Calculated properties

Formula, Symmetry, Case, Theory, Remark, E_vac − E_F [eV]
(100)-oriented monoclinic WGeAs surface, C2/m, thickness t = 12.0 Å, DFT (LDA), -, 5.09
(110)-oriented tetragonal ZrRh₅Al₄ surface, P4/mmm, thickness t = 8.4 Å, vdW-DF3-opt1, -, 4.65
(11-20)-oriented trigonal IrCo₄Pt surface, P-3m1, thickness t = 7.8 Å, DFT-PBEsol, -, 4.77
(11-20)-oriented hexagonal TiIrGe surface, P-6m2, thickness t = 6.4 Å, v2-sregTM, -, 4.52
(10-10)-oriented trigonal Nb₂C surface, P-3m1, thickness t = 5.4 Å, DFT (LDA), -, 3.68
(100)-oriented tetragonal Ni₃Fe surface, P4/nmm, thickness t = 3.7 Å, SOGGA, -, 4.38
(100)-oriented tetragonal BaScAu surface, P4/nmm, thickness t = 12.0 Å, r2SCAN+D3(BJ)-ATM, -, 2.52
(100)-oriented monoclinic KAgF₅ surface, C2/m, thickness t = 12.7 Å, DFT-PBEsol, -, 8.63
CaCu2In, Pmma, "(001) surface, 7.2 Å film", DFT-HSE06, -, 3.75
(110)-oriented tetragonal Ti₄RuFe₃ surface, P4/mmm, thickness t = 8.4 Å, r2SCAN+rVV10, -, 4.70
(110)-oriented orthorhombic YZr₂Ga surface, Cmcm, thickness t = 8.3 Å, DFT (LDA), -, 3.39
(010)-oriented orthorhombic NiCu₅Al₆ surface, Cmmm, thickness t = 12.3 Å, DFT-r2SCAN, "doubtful: the k-mesh, or the interpolation on it, may be too coarse", 4.63
monoclinic MoVSeTe₃, C2/m, "sheet, 4-layer-thick film", DFT (LDA), -, 5.09
(100)-oriented orthorhombic ZrIrSi surface, Pnma, thickness t = 9.8 Å, HISS+SOC, -, 4.97
Co₂PtNi₂, -, "(001) film, ~8 Å thick ({110} of the parent tetragonal lattice)", DFT (LDA), -, 4.57
(100)-oriented monoclinic NiAgZn₄ surface, C2/m, thickness t = 8.6 Å, DFT-PBEsol, -, 3.84